Calculated properties

Zn2(BO3)(OH) (space group P21) by DFT (r2SCAN) -> static k value 5.5
germanium disulfide (space group I-42d, no. 122) by DFT (r2SCAN) (remark: signs depend on the cell's orientation) -> frequency-doubling coefficient d14 21.7 pm/V
Li2BaSiS4 (space group I-42m, no. 121), at 300 K by DFT (r2SCAN) -> upper cut-off frequency enclosing 50% of the integrated spectral thermal conductivity κ(ω) for 100 nm grains 60 cm^-1, upper cut-off frequency enclosing 90% of the integrated spectral thermal conductivity κ(ω) for 100 nm grains 188 cm^-1
Cu4Ge3SiO12 (space group Pmm2, no. 25) by hybrid DFT (HSE06) -> electronic dielectric constant 3.37, refractive index 1.84, refractive index anisotropy (Δn) 0.141, reflectivity below the band gap 0.087, optical polarizability 24.4 Å³ per formula unit
CsGa3S5 (space group P21/c, no. 14) by r2SCAN+rVV10 -> root-mean-square displacement of cesium atoms along a at 298 K 0.145 angstrom, rms displacement u_rms of Cs along [010] at T = 298 K 0.166 angstrom, rms displacement of Cs along c at 298 K 0.166 angstrom, root-mean-square displacement of gallium atoms along a at 298 K 0.113 angstrom, rms displacement u_rms of Ga along [010] at T = 298 K 0.107 angstrom, rms displacement of Ga along c at 298 K 0.109 angstrom
YCuS2 (space group P212121, no. 19), electrons by r2SCAN with spin–orbit coupling -> S (600 K, doping 1e+18 cm⁻³) -542 μV K⁻¹, S (600 K, doping 1e+19 cm⁻³) -346 μV K⁻¹, S (600 K, doping 1e+20 cm⁻³) -172 μV K⁻¹, S (600 K, doping 1e+21 cm⁻³) -93 μV K⁻¹
Tm2O2(CN2) (space group P-3m1), holes by r2SCAN with spin–orbit coupling -> S (600 K, doping 1e+18 cm⁻³) 792 μV K⁻¹, S (600 K, doping 1e+19 cm⁻³) 594 μV K⁻¹, S (600 K, doping 1e+20 cm⁻³) 396 μV K⁻¹, S (600 K, doping 1e+21 cm⁻³) 201 μV K⁻¹
YScIrO6 (space group P-31c, no. 163), at 600 K by DFT (r2SCAN) -> upper cut-off frequency enclosing 50% of the integrated spectral thermal conductivity κ(ω) for 100 nm grains 67 cm^-1, upper cut-off frequency enclosing 90% of the integrated spectral thermal conductivity κ(ω) for 100 nm grains 195 cm^-1